Compound	Case	Functional	Remark	Result
α-cristobalite SiO2(101) slab with 4.9 single Si–OH groups per square nanometer of surface	reaction O-Zr(C5H5)(NMe2)2* + NH2 → O-Zr(C5H5)(NMe2)(NMeCH2)* + NH3 (hydrogen abstraction by a radical; following O-H* + ZrCp(NMe2)3 → O-Zr(C5H5)(NMe2)2* + HNMe2; the grafted Zr is bonded to one O of the surface), periodic cell with a 1.63 nm² cross section	HSE06-D3(BJ)//r²SCAN+rVV10	not checked against measurements; no other adsorption site was searched	reactant adsorption energy (negative if bound) -0.19 eV
Si(001)-2x1:H	reaction GeH4(g) + H* → GeH3* + H2(g) (exchange with a surface group; the molecule's Ge atom gives one of its own H atoms to the leaving group, and takes the surface's) at a surface Si atom, 2.36 nm² slab cell	ωB97M-V//r²SCAN+rVV10	not checked against measurements	adsorption energy before reaction (negative if bound) -0.27 eV; ΔE_rxn from the separated reactants to the separated products -0.25 eV; reaction energy to the adsorbed product state, referenced to the separated reactants, before desorption -0.29 eV; energy cost of desorbing the gaseous product from the surface 0.04 eV
AlN(10-10) with Al-NH2 and N-H surface groups, one on each top Al and N atom	reaction N-AlMe(OiPr)* + H → N-AlMe* + iPrOH (ligand's removal by a hydrogen atom; following N-H* + AlMe2(OiPr) → N-AlMe(OiPr)* + CH4; the grafted Al is bonded to one N and one NH2 of the surface), 0.93 nm² slab cell	RPBE//r²SCAN+rVV10	not checked against measurements	adsorption energy before reaction (negative if bound) -0.03 eV; ΔE_rxn from the separated reactants to the separated products -0.37 eV; reaction energy to the adsorbed product state, referenced to the separated reactants, before desorption 0.25 eV; energy cost of desorbing the gaseous product from the surface -0.62 eV
α-AlF3(01-12) at its fivefold site	ligand transfer F* + GeCl4 → Cl* + GeFCl3, which hands Cl to a top Al atom (originally bonded to 5 F), 1.92 nm² cell	HSE06-D3(BJ)//r²SCAN+rVV10	not checked against measurements	adsorption energy before reaction (negative if bound) -0.66 eV; reaction energy to the adsorbed products, referenced to the separated reactants, excluding desorption -0.28 eV
Si0.5Ge0.5(100)-(2×1), with one H on each dimer atom	etch step Cl2(g) → Cl (on a further Ge) + Cl (on a further Si), with the surface's Ge-Si parted (the first reaction of Cl2 near the Ge-Si dimer bond of (*Si)2(*SiH)GeH), at a site where one Ge atom starts bonded to H at 1.54, Si at 2.40, Si at 2.41, Si at 2.44 Å, 1.22 nm² cell	rev-vdW-DF2//r²SCAN+rVV10	not checked against measurements; one random arrangement of the alloy	adsorption energy before reaction (negative if bound) -0.27 eV; reaction energy referenced to the separated reactants -3.00 eV
clean Ga-adatom GaN(000-1)-(2×2) surface	reaction GaCl3(g) → GaCl2* + Cl* (dissociative adsorption; GaCl2 goes to the N rest atom and Cl to the Ga adatom) at an adatom and the nearest rest atom (bare Ga and bare N), 1.05 nm² slab cell	ωB97M-V//r²SCAN+rVV10	not checked against measurements	adsorption energy before reaction (negative if bound) -4.81 eV; energy of reaction, from isolated reactants to product -5.05 eV
chlorinated monoclinic HfO2(-111), with 9.2 Cl per nm²	ligand transfer Cl* + Sn(acac)2 → acac* + SnCl(acac), which hands acac to a top Hf atom (originally bonded to 4 O and 3 Cl), 1.31 nm² cell	HSE06-D3(BJ)//r²SCAN+rVV10	not checked against measurements; includes the strain of a crowded layer	adsorption energy before reaction (negative if bound) -0.95 eV
Rh(111) clean surface	reaction MoF6 → MoF5* + F* (dissociative adsorption), 0.99 nm² slab cell	RPBE//r²SCAN+rVV10	not checked against measurements; its electronic state is in doubt; r2SCAN+rVV10's magnetism here may be an artefact	adsorption energy before reaction (negative if bound) 0.03 eV; energy of reaction, from isolated reactants to product 1.09 eV; E_rxn at the most stable site found (product vs. separated reactants) 1.00 eV
Ge(110) with a single hydrogen atom chemisorbed on each first-layer germanium atom	etch step (*Ge)(*GeH)2GeH + HCl(g) → (*Ge)(*GeH)2GeCl + H2(g) (HCl replacing H), periodic slab with a lateral area of 1.36 nm²	HSE06-D3(BJ)//r²SCAN+rVV10	not checked against measurements	reactant adsorption energy (negative if bound) -0.18 eV; ΔE (separated reactants → separated products) -0.69 eV
ScF3(100) surface at its five-coordinated site	ligand transfer F* + Si(CH3)4 → CH3* + SiF(CH3)3, which hands CH3 to a top Sc atom (originally bonded to 5 F), lateral cell area of 1.62 nm²	ωB97M-V//r²SCAN+rVV10	not checked against measurements	adsorption energy before reaction (negative if bound) -0.84 eV; reaction energy to the adsorbed products, referenced to the separated reactants, excluding desorption 0.05 eV; energy change of reaction at infinite separation of reactants and products, using the lowest-energy form of the surface found 1.20 eV
fluorinated (-111) facet of m-ZrO2 carrying 18.0 F per square nanometre	ligand transfer F* + HCl → Cl* + HF, which hands Cl to a top Zr atom (originally bonded to 5 F and 3 O), lateral cell area of 1.33 nm²	r²SCAN+rVV10	not checked against measurements; the starting site has a lower form; the surface is metastable, as it has a lower form	adsorption energy before reaction (negative if bound) -0.38 eV
clean Co(0001) surface	etch step NF3(g) → 2 F (each on 3 Co) + NF (on 3 Co) (NF3 breaking its N-F bond), lateral cell area of 0.84 nm²	RPBE//r²SCAN+rVV10	not checked against measurements	adsorption energy before reaction (negative if bound) 0.37 eV; reaction energy referenced to the separated reactants -4.53 eV
bare MgO(100)	reaction MoO2Cl2 → MoO2Cl* + Cl* (dissociative adsorption), 1.41 nm² cell	ωB97M-V//r²SCAN+rVV10	not checked against measurements	adsorption energy before reaction (negative if bound) -1.70 eV
H-passivated Si(001)-2×1, except at the reaction site, with a single subsurface C atom just below that site	reaction Si2H6(g) → SiH3* + SiH3* (dissociative adsorption) at the two atoms of one dimer (bare Si and bare Si), 2.36 nm² slab cell	HSE06-D3(BJ)//r²SCAN+rVV10 with a CCSD(T) cluster correction	not checked against measurements	adsorption energy before reaction (negative if bound) -0.53 eV; energy of reaction, from isolated reactants to product -2.80 eV
β-phase Si3N4(0001) with mixed surface termination, 6.0 NH2 plus 6.0 NH per nm²	etch step (*N)2(*NH)Si(NH2) + HF(g) → (*N)(*NH)SiF(NH2) + *NH (HF breaking the Si-N back bond (to *N)), lateral cell area of 1.50 nm²	HSE06-D3(BJ)//r²SCAN+rVV10	not checked against measurements	adsorption energy before reaction (negative if bound) -0.72 eV
mixed-dimer (2×4) reconstruction of clean InP(001)	reaction Al(CH3)3(g) → Al(CH3)2* + CH3* (dissociative adsorption; Al(CH3)2 goes to the P atom and CH3 to the In atom) at the two atoms of one dimer (bare In and bare P), 2.77 nm² slab cell	r²SCAN+rVV10	not checked against measurements	adsorption energy before reaction (negative if bound) -1.17 eV; energy of reaction, from isolated reactants to product -1.08 eV
NiCl2(10-14)	ligand transfer Cl* + Si(CH3)3(NMe2) → NMe2* + SiCl(CH3)3, which hands NMe2 to a top Ni atom (originally bonded to 5 Cl), 1.44 nm² cell	rev-vdW-DF2//r²SCAN+rVV10	not checked against measurements	adsorption energy before reaction (negative if bound) -1.05 eV; ΔE_rxn (separated reactants → separated products) -0.14 eV